First-principles data

One impact of a neutral 25 eV He atom on NH<sub>2</sub>- and NH-containing a-Si<sub>3</sub>N<sub>4</sub> in a rearranged atomic configuration (normal incidence, impact line 1.12 Å from a N atom 4.2 Å below the top and 0.41 Å from a Si atom 5.2 Å below the top, slab at 0 K, at peak force on the projectile) was studied in r²SCAN+rVV10 on r²SCAN geometries (remark: not checked against measurements; the pseudopotentials make the closest collision's repulsion too low; one trajectory, not a mean; a learned potential made the glass), where its potential energy V (zero for the slab at rest with the projectile far away) equals 13.83 eV.

Within HSE06 on r²SCAN geometries, one impact of a neutral 25 eV Ar atom on Si<sub>0.5</sub>Ge<sub>0.5</sub>(100)-2×1 passivated with one hydrogen atom per dimer atom (normal incidence, b(H) = 0.67 Å and b(Ge) = 1.18 Å, with H 1.4 Å above the top and Ge at it, T<sub>s</sub> = 0 K, taken at maximum projectile force) (remark: not checked against measurements; one trajectory, not a mean) is found to have a potential energy V (zero for the slab at rest with the projectile far away) of 9.89 eV.